Pb2 Te1 Zr5 [#63], (110) facet
functional: r2SCAN+rVV10
WF: 4.11 eV

FeZn [P4/mmm], (101) surface
functional: r2SCAN meta-GGA
WF: 4.71 eV

Co1 Re1 Th1 [#74], (103) facet
functional: r2SCAN meta-GGA
WF: 3.57 eV

Cu1 Ir1 Te2 [#164], (01-11) facet
functional: DFT (PBEsol)
WF: 4.62 eV

YZnSn [P63/mmc], (10-14) surface
functional: DFT (PBEsol)
WF: 4.10 eV

alpha2-trititanium aluminide, (20-21) facet
functional: r2SCAN meta-GGA
WF: 4.10 eV

BaPt2Au [R-3m], (01-18) surface
functional: r2SCAN meta-GGA
WF: 2.86 eV

Ba1 Fe3 Pt1 Sb12 [#148], (02-21) facet, nonmagnetic calculation
functional: r2SCAN meta-GGA
WF: 4.13 eV

ReRuOs [P21/m], (012) surface
functional: r2SCAN meta-GGA
WF: 5.02 eV

Al4 Ni2 Si1 Zr1 [#139], (112) facet, nonmagnetic calculation
functional: r2SCAN+rVV10
WF: 4.30 eV

B8 Hf3 V1 [#191], (11-28) facet
functional: r2SCAN meta-GGA
WF: 4.14 eV

Hg4 Nb3 O10 Sr2 [#65], (010) facet
functional: r2SCAN+rVV10
WF: 4.03 eV

RhB [P63/mmc], (11-23) surface
functional: r2SCAN meta-GGA
WF: 4.90 eV

Rb5Ge2H4 [P-1], (011) surface
functional: r2SCAN meta-GGA
WF: 2.02 eV

Ge6 Li1 Rh3 [#164], (10-12) facet
functional: r2SCAN meta-GGA
WF: 4.10 eV

Cu3 K2 Se3 [#12], (203) facet
functional: r2SCAN+rVV10
WF: 3.94 eV